DFT (PBEsol) run on vanadium iron antimonide VFeSb (P63/mmc), +3% strain applied along the [1-100] axis (remark: doubtful) finished: maximum spin magnetic moment on a single atom = 0.000 μB
DFT (PBEsol) run on K2SrMgBi2 (P-4m2) finished: elastic constant C33 = 31.05 GPa, elastic constant C44 = 6.92 GPa, ν_H = 0.274, longitudinal sound velocity v_l (polycrystalline) = 2.680 km s⁻¹, transverse sound velocity v_t of the polycrystalline aggregate = 1.495 km s⁻¹, θ_D from elastic constants = 147.0 K
PET-OMAD-S+D3(BJ) (machine-learned potential) run on Bi3SbSe2Te4 (Pm) finished: shear modulus (VRH average) = 22.51 GPa, VRH-averaged elastic modulus E = 57.78 GPa, highest Gamma-point phonon wavenumber of the calculated cell = 161.3 cm⁻¹, ΔH_mix relative to Sb2SeTe2 (R-3m) and Bi2SeTe2 (R-3m) = -0.203 meV/atom, ν_H = 0.284
DFT (PBEsol) run on Sc-Au compound Sc3Au (Pm-3n) finished: E_form = -0.4 eV atom⁻¹